Simulation summary

Mn₂V₃O₈ (manganese vanadium oxide) (#186)
functional: r²SCAN
density: 4.72 g/cc
decomposition energy ΔE_d (compound minus competing phases): 32 meV per atom
cohesive energy of the solid: 5.76 eV atom⁻¹

InF3 (R-3c), no spin
functional: r²SCAN+rVV10
density: 5.11 g/cc
cohesive energy of the solid: 4.16 eV atom⁻¹
measured: InF3 (R-3c): cohesive energy 4.31 eV per atom (heats of formation); InF3 (hexagonal, R-3c): density 4.39 g/cm³ (298 K)

YbV₄O₈ (ytterbium vanadium oxide) (#14)
functional: r²SCAN
density: 6.04 g/cc
decomposition energy ΔE_d (compound minus competing phases): -13 meV per atom
cohesive energy of the solid: 6.21 eV atom⁻¹

CaMnGe2O6 (C2/c)
functional: r²SCAN+U
density: 4.50 g/cc
decomposition energy ΔE_d (compound minus competing phases): -12 meV per atom

tetragonal TlInTe2 (I4/mcm)
functional: r²SCAN
density: 6.99 g/cc
decomposition energy ΔE_d (compound minus competing phases): -72 meV per atom
cohesive energy of the solid: 2.75 eV atom⁻¹

β-Ta₂H (#21)
functional: r²SCAN
density: 15.58 g/cc
decomposition energy ΔE_d (compound minus competing phases): -17 meV per atom
cohesive energy of the solid: 6.27 eV atom⁻¹
total DOS at the Fermi energy: 0.48 per eV per atom

Mo-Ir compound Mo₃Ir (#223)
functional: GGA-PBEsol
density: 13.23 g/cc
decomposition energy ΔE_d (compound minus competing phases): 71 meV per atom
total DOS at the Fermi energy: 1.22 per eV per atom

Cu₁₃Ge₂ (copper germanide) (#2)
functional: GGA-PBEsol
density: 9.10 g/cc
decomposition energy ΔE_d (compound minus competing phases): 14 meV per atom
total DOS at the Fermi energy: 0.28 per eV per atom

Cu₂Mg₁₁O₁₃ (copper magnesium oxide) (#71)
functional: r²SCAN
density: 4.16 g/cc
decomposition energy ΔE_d (compound minus competing phases): 41 meV per atom
cohesive energy of the solid: 5.04 eV atom⁻¹
total DOS at the Fermi energy: 0.26 per eV per atom

Nb-W compound Nb₂W₅ (#166)
functional: r²SCAN
density: 15.97 g/cc
decomposition energy ΔE_d (compound minus competing phases): 7 meV per atom
cohesive energy of the solid: 7.58 eV atom⁻¹
total DOS at the Fermi energy: 0.41 per eV per atom

TiWP₂ (titanium tungsten phosphide) (#44)
functional: r²SCAN
density: 8.29 g/cc
decomposition energy ΔE_d (compound minus competing phases): -9 meV per atom
cohesive energy of the solid: 5.74 eV atom⁻¹
total DOS at the Fermi energy: 0.08 per eV per atom

Ti₂Co₁₂P₇ (titanium cobalt phosphide) (#174)
functional: r²SCAN
density: 7.30 g/cc
decomposition energy ΔE_d (compound minus competing phases): -6 meV per atom
cohesive energy of the solid: 4.91 eV atom⁻¹
total DOS at the Fermi energy: 0.39 per eV per atom

TiSi₂O₆ (#5)
functional: r²SCAN
density: 2.59 g/cc
decomposition energy ΔE_d (compound minus competing phases): 52 meV per atom
cohesive energy of the solid: 6.50 eV atom⁻¹

SrCaGe (strontium calcium germanide) (#129)
functional: r²SCAN
density: 3.28 g/cc
decomposition energy ΔE_d (compound minus competing phases): 59 meV per atom
cohesive energy of the solid: 3.26 eV atom⁻¹

rock-salt EuTe
functional: r²SCAN+rVV10
density: 6.74 g/cc
decomposition energy ΔE_d (compound minus competing phases): -424 meV per atom
cohesive energy of the solid: 4.42 eV atom⁻¹
total DOS at the Fermi energy: 0.20 per eV per atom
measured: density 6.461 g/cm³

CsCl-type HfPd
functional: r²SCAN
density: 13.06 g/cc
decomposition energy ΔE_d (compound minus competing phases): 87 meV per atom
cohesive energy of the solid: 5.83 eV atom⁻¹
total DOS at the Fermi energy: 0.83 per eV per atom